Crystal & System & Theory & Remark & Result \\
\hline
H interstitial near the amorphous Al₂O₃/amorphous SiO₂ interface & host a-SiO₂, depth from interface 2: 0.3 Å, bonded neighbors: 1 O at q = +1, 1 Al at q = -1 & HISS & one site in one model; shallow levels aren't counted; its depth differs with its charge & stable charge state at the VBM of amorphous Al₂O₃ 1 e; charge state of lowest formation energy at the conduction band minimum of amorphous Al₂O₃ -1 e \\
Au adatom, S side, on free-standing monolayer Janus 2H-WSSe & - & hybrid DFT (HSE06) & such sites, shapes and spins missed their lab check & total spin moment, charge state +1 0.0 Bohr magnetons; nearest-neighbor distance of the Au atom (to S) in the +1 charge state 2.26 angstrom; elevation of the gold atom above the sheet's outer plane of atoms with charge +1 2.20 angstrom; Bader charge on Au (q = +1) 0.33 e; total spin moment, charge state 0 1 Bohr magnetons; nearest-neighbor distance of the Au atom (to S) in the 0 charge state 2.39 angstrom \\
NH₃* → NH₂* + H* on Mo(110) already carrying 2.7 × 10¹⁴ N(CH₃)₂/cm² & surface cell area 1.12 nm² & harmonic transition-state theory on RPBE//rev-vdW-DF2 & any barrier to entering the layer is left out & log10 γ (reaction probability per gas-phase collision with the surface, no blocking by the layer, 300 °C) -5.2 \\
amorphous InGaZnO4 & Zn atom (bonded to 4 O; 3.41 Å from the defect) at interstitial H (charge -1; as a hydroxyl; nearest metals Zn at 2.4 Å, Ga at 2.7 Å, In at 2.8 Å, In at 2.9 Å and Zn at 3.3 Å) & DFT (r2SCAN) & such values missed their lab check; a learned potential made the glass; metals trap two of the electrons, and in HSE06 such forms are almost never as stable as charge +1; includes a lasting rearrangement of the glass & ⁶⁷Zn quadrupolar coupling constant C_Q -15.2 MHz; asymmetry ηQ of the quadrupole coupling tensor 0.41 \\